Simulation summary

Within HSE06 (partly with r²SCAN force constants) + T-matrix, Au_Al in alpha-Al2O3 in No. 167 (charge state -2, Au relaxed off-center) (remark: not checked against measurements; the defect's scattering is probably a little low; a charged defect's resonance can depend on the cell's size) is found to have a ν_res, lowest resonant scattering frequency of phonons, sharp or broad, from phase shifts of 2.3 THz.
Within PBEsol (partly with r²SCAN force constants) + T-matrix, N_O in β-Ga2O3 in No. 12 (three-coordinate oxygen site adjoining two Ga-centered tetrahedra, defect charge +1, nitrogen displaced from the site on relaxation) (remark: not checked against measurements; the defect's scattering is probably a little low; a charged defect's resonance can depend on the cell's size) is found to have a ν_res, lowest resonant scattering frequency of phonons, sharp or broad, from phase shifts of 3.8 THz.
F on C's site in 3C-SiC in F-43m (charge +2, 1 unpaired electron) was studied in r²SCAN + T-matrix (remark: not checked against measurements; the defect's scattering is probably a little low; a charged defect's resonance can depend on the cell's size; leaves out scattering by the defect's spin or reorientation; rough, as an atom is too loosely held to be harmonic), where its ν_res, lowest resonant scattering frequency of phonons, sharp or broad, from phase shifts equals 2.6 THz.
Si_Sn in rutile SnO2 in No. 136 (charge state q = 0) was studied in HSE06 (partly with r²SCAN force constants) + T-matrix (remark: not checked against measurements), where its ν_res, lowest resonant scattering frequency of phonons, sharp or broad, from phase shifts equals 4.5 THz.
Nb_Si in zincblende GeSi (modeled as ordered, net defect charge -1 e, N↑ − N↓ = 2) was studied in r²SCAN + T-matrix (remark: not checked against measurements; leaves out scattering by the defect's spin or reorientation; the real, disordered material conducts heat much less well), where its ν_res, lowest resonant scattering frequency of phonons, sharp or broad, from phase shifts equals 2.1 THz.
O_i in zincblende InP in No. 216 (charge state q = 0) was studied in HSE06 (partly with r²SCAN force constants) + T-matrix (remark: not checked against measurements; rough, as an atom is too loosely held to be harmonic), where its ν_res, lowest resonant scattering frequency of phonons, sharp or broad, from phase shifts equals 0.96 THz.
Within HSE06 (partly with r²SCAN force constants) + T-matrix, B_i in Si-I (in the q = -1 charge state) (remark: not checked against measurements; rough, as its electronic state depends on the k-points) is found to have a ν_res, lowest resonant scattering frequency of phonons, sharp or broad, from phase shifts of 3.1 THz.
Mn on Si's site in β-Si3N4 in P63/m (charge -2, 5 unpaired electrons) was studied in HSE06 (partly with r²SCAN force constants) + T-matrix (remark: not checked against measurements; the defect's scattering is probably a little low; a charged defect's resonance can depend on the cell's size; leaves out scattering by the defect's spin or reorientation; this method makes the pure crystal's conductivity far too high), where its ν_res, lowest resonant scattering frequency of phonons, sharp or broad, from phase shifts equals 4.4 THz.
Vanadium substituting for indium in zincblende InAs (neutral defect with 2 unpaired electrons) was studied in HSE06 (partly with r²SCAN force constants) + T-matrix (remark: not checked against measurements; leaves out scattering by the defect's spin or reorientation), where its ν_res, lowest resonant scattering frequency of phonons, sharp or broad, from phase shifts equals 2.5 THz.
Within PBEsol (partly with r²SCAN force constants) + T-matrix, C_i in zincblende BP in No. 216 (charge state +1, 1 unpaired electron) (remark: not checked against measurements; leaves out scattering by the defect's spin or reorientation; from a small supercell, whose images affect the defect strongly) is found to have a ν_res, lowest resonant scattering frequency of phonons, sharp or broad, from phase shifts of 5.3 THz.
Ca on Al's site in wurtzite AlN in P63mc (charge -1) was studied in HSE06 (partly with r²SCAN force constants) + T-matrix (remark: not checked against measurements; the defect's scattering is probably a little low; a charged defect's resonance can depend on the cell's size), where its ν_res, lowest resonant scattering frequency of phonons, sharp or broad, from phase shifts equals 4.7 THz.
Ti_Mg in rocksalt MgO (in the q = +2 charge state) was studied in PBEsol (partly with r²SCAN force constants) + T-matrix (remark: not checked against measurements; the defect's scattering is probably a little low; a charged defect's resonance can depend on the cell's size), where its ν_res, lowest resonant scattering frequency of phonons, sharp or broad, from phase shifts equals 10 THz.
Ba on In's site in ZnInGaO4 in R3m (ordered model, charge -1) was studied in PBEsol (partly with r²SCAN force constants) + T-matrix (remark: not checked against measurements; the defect's scattering is probably a little low; a charged defect's resonance can depend on the cell's size; the real, disordered material conducts heat much less well), where its ν_res, lowest resonant scattering frequency of phonons, sharp or broad, from phase shifts equals 1.3 THz.
Cl_O in argutite (GeO2) (in the q = +1 charge state) was studied in HSE06 (partly with r²SCAN force constants) + T-matrix (remark: not checked against measurements; the defect's scattering is probably a little low; a charged defect's resonance can depend on the cell's size; rough, as an atom is too loosely held to be harmonic), where its ν_res, lowest resonant scattering frequency of phonons, sharp or broad, from phase shifts equals 2.1 THz.
Within PBEsol (partly with r²SCAN force constants) + T-matrix, Br_Ge in alpha-Ge (in the q = +1 charge state) (remark: not checked against measurements; rough, as its electronic state depends on the k-points; the host's gap nearly or wholly closes in this functional) is found to have a ν_res, lowest resonant scattering frequency of phonons, sharp or broad, from phase shifts of 1.3 THz.
Cu_C in cubic diamond (C) (neutral defect with 3 unpaired electrons) was studied in HSE06 (partly with r²SCAN force constants) + T-matrix (remark: not checked against measurements; leaves out scattering by the defect's spin or reorientation; from a small supercell, whose images affect the defect strongly), where its ν_res, lowest resonant scattering frequency of phonons, sharp or broad, from phase shifts equals 7.1 THz.
Within r²SCAN + T-matrix, N_i in zincblende GaAs (in the q = -1 charge state) (remark: not checked against measurements; the defect's scattering is probably a little low; a charged defect's resonance can depend on the cell's size; rough, as an atom is too loosely held to be harmonic) is found to have a ν_res, lowest resonant scattering frequency of phonons, sharp or broad, from phase shifts of 1.4 THz.
Within HSE06 (partly with r²SCAN force constants) + T-matrix, Na on In's site in bixbyite In2O3 in Ia-3 (C2-symmetric In site, charge -2) (remark: not checked against measurements; the defect's scattering is probably a little low; a charged defect's resonance can depend on the cell's size; the change in the bonds probably reaches beyond the atoms calculated) is found to have a ν_res, lowest resonant scattering frequency of phonons, sharp or broad, from phase shifts of 4.8 THz.
La_Ga in wurtzite GaN (charge state q = 0) was studied in HSE06 (partly with r²SCAN force constants) + T-matrix (remark: not checked against measurements; from a small supercell, whose images affect the defect strongly), where its ν_res, lowest resonant scattering frequency of phonons, sharp or broad, from phase shifts equals 2.6 THz.
Within r²SCAN + T-matrix, interstitial Fe in BN in F-43m (charge -1, 1 unpaired electron) (remark: not checked against measurements; the defect's scattering is probably a little low; a charged defect's resonance can depend on the cell's size; leaves out scattering by the defect's spin or reorientation) is found to have a ν_res, lowest resonant scattering frequency of phonons, sharp or broad, from phase shifts of 4.0 THz.
P_As in zincblende AlAs (charge state q = 0) was studied in PBEsol (partly with r²SCAN force constants) + T-matrix (remark: not checked against measurements), where its ν_res, lowest resonant scattering frequency of phonons, sharp or broad, from phase shifts equals 4.0 THz.